{"compound": "Pt3Ag", "space_group": "P4/mmm", "method": "DFT-PBEsol", "N(E) within ~0.2 eV of EF [states/eV per atom]": 1.438, "Fermi-surface average of vF [10⁵ m/s]": 3.072, "intraband plasma frequency ωp (isotropic average) [eV]": 6.358, "ab-plane unscreened plasma frequency [eV]": 6.969, "ωp ∥ c [eV]": 4.912, "orientationally averaged ρλ figure of merit [10⁻¹⁶ Ω m²]": 5.942}
{"compound": "HfIrCo4", "space_group": "F-43m", "method": "TM", "remark": "doubtful: it includes the strain energy of another functional's geometry", "heat of formation [eV/atom]": -0.29}